Simulation summary

## rock-salt HNa, +1% biaxial strain in the (001) plane
SevenNet-0 (machine-learned potential) results
E(ε) − E(0): 0.337 meV atom⁻¹
average in-plane stress (tensile positive): 0.379 GPa

## ordered Sn0.25Ge0.25Si0.5O2 (C2, No. 5), -2.4% biaxial strain in the (100) plane
rigid-ion Morse (force field) results
E(ε) − E(0): 0.733 meV atom⁻¹
average in-plane stress (tensile positive): -0.193 GPa

## SnSi2CGe2 (Imm2), +3.6% biaxial strain in the (100) plane, other dimensions held
MACE-MPA-0 (machine-learned potential) results
E(ε) − E(0): 24.43 meV atom⁻¹
average in-plane stress (tensile positive): 5.044 GPa

## Ni2PdPt (C2/m, No. 12), -1% uniaxial strain along [100]
SevenNet-l3i5 (machine-learned potential) results
E(ε) − E(0): 0.933 meV atom⁻¹
stress along the uniaxial loading direction (positive for tension): -2.219 GPa

## As2PYZn3 (P-6m2, No. 187), +0.75% biaxial strain in the (11-20) plane
PET-OMAD-S (machine-learned potential) results
E(ε) − E(0): 0.916 meV atom⁻¹
average in-plane stress (tensile positive): 0.770 GPa

## rock-salt PbSe, -2% uniaxial strain along [111]
WC results
E(ε) − E(0): 1.508 meV atom⁻¹
stress along the uniaxial loading direction (positive for tension): -0.813 GPa

## fcc Pd, -2% biaxial strain in the (110) plane
GFN1-xTB (tight binding) results
E(ε) − E(0): 2.320 meV atom⁻¹
average in-plane stress (tensile positive): -1.623 GPa

## orthorhombic N2SiZn (Pna21, No. 33), +1.6% biaxial strain in the (010) plane
DFT-PBEsol results
E(ε) − E(0): 6.591 meV atom⁻¹
average in-plane stress (tensile positive): 6.466 GPa

## Hg2STe (P-4m2), +1% biaxial strain in the (001) plane
DFT-r2SCAN results
E(ε) − E(0): 0.743 meV atom⁻¹
average in-plane stress (tensile positive): 0.387 GPa

## AgAsSr (P63/mmc, No. 194), -2.4% uniaxial strain along [1-100]
MACE-MPA-0 (machine-learned potential) results
E(ε) − E(0): 4.457 meV atom⁻¹
stress along the uniaxial loading direction (positive for tension): -2.353 GPa

## Sr2TiRuO6 (I4/m), +1.6% biaxial strain in the (001) plane, other dimensions held
MACE-MPA-0 (machine-learned potential) results
E(ε) − E(0): 6.657 meV atom⁻¹
average in-plane stress (tensile positive): 5.202 GPa

## ordered In0.25Ga0.125Al0.625N (P3m1, No. 156), +1.6% biaxial strain in the (0001) plane
PET-MAD-S 1.6 (machine-learned potential) results
E(ε) − E(0): 6.967 meV atom⁻¹
average in-plane stress (tensile positive): 5.791 GPa

## ordered W0.75Mo0.25O3 (I4mm, No. 107), -1% biaxial strain in the (001) plane
PET-OMAD-S (machine-learned potential) results
E(ε) − E(0): 3.608 meV atom⁻¹
average in-plane stress (tensile positive): -4.102 GPa

## MoO6Re (Cmmm, No. 65), -0.75% biaxial strain in the (100) plane
PET-MAD-S 1.6 (machine-learned potential) results
E(ε) − E(0): 2.343 meV atom⁻¹
average in-plane stress (tensile positive): -3.465 GPa

## ordered Hf0.5Ti0.5NbO4 (Cmm2, No. 35), +3% uniaxial strain along [001]
DFT-PBEsol results
E(ε) − E(0): 11.99 meV atom⁻¹
stress along the uniaxial loading direction (positive for tension): 9.655 GPa

## Cl6LiNb (R-3, No. 148), -0.8% uniaxial strain along [0001]
PET-OMat-S (machine-learned potential) results
E(ε) − E(0): 0.123 meV atom⁻¹
stress along the uniaxial loading direction (positive for tension): -0.201 GPa

## α-Br3CsSn, +1% biaxial strain in the (110) plane
DFT-PBEsol results
E(ε) − E(0): 0.763 meV atom⁻¹
average in-plane stress (tensile positive): 0.343 GPa

## Ba3HfO9Sn2 (P4/mmm, No. 123), +1% uniaxial strain along [110]
DFT-PBEsol results
E(ε) − E(0): 0.952 meV atom⁻¹
stress along the uniaxial loading direction (positive for tension): 2.384 GPa

## ordered W0.5Mo0.5Ge0.5Si1.5 (Cm, No. 8), +2% biaxial strain in the (001) plane
PET-MAD-S 1.6 (machine-learned potential) results
E(ε) − E(0): 14.34 meV atom⁻¹
average in-plane stress (tensile positive): 8.091 GPa

## CSi9 (Cm, No. 8), -2.4% uniaxial strain along [001]
SevenNet-0 (machine-learned potential) results
E(ε) − E(0): 4.047 meV atom⁻¹
stress along the uniaxial loading direction (positive for tension): -2.967 GPa

## N6Ti5Zr (C2/m, No. 12), +2.4% uniaxial strain along [010]
PET-OMAD-S (machine-learned potential) results
E(ε) − E(0): 5.675 meV atom⁻¹
stress along the uniaxial loading direction (positive for tension): 7.705 GPa

## B2NP (Cm, No. 8), +2.4% uniaxial strain along [001], other dimensions held
PBE+D3 results
E(ε) − E(0): 9.498 meV atom⁻¹
stress along the uniaxial loading direction (positive for tension): 12.66 GPa

## Al4CoNiPt2 (I4mm, No. 107), -1% biaxial strain in the (001) plane
PET-OMat-S (machine-learned potential) results
E(ε) − E(0): 0.569 meV atom⁻¹
average in-plane stress (tensile positive): -0.741 GPa

## GeSi2N4 (P21/m), +2% uniaxial strain along [010]
PET-OMat-S (machine-learned potential) results
E(ε) − E(0): 6.066 meV atom⁻¹
stress along the uniaxial loading direction (positive for tension): 8.350 GPa